a single Cu adatom on Cu(111) with Bi in a quarter of its top layer
functional: RPBE
remark: the same calculation in r2SCAN+rVV10 missed its lab check on metal adatoms; the added element's arrangement is assumed
adsorption energy from the free atom (negative if bound): -2.105 eV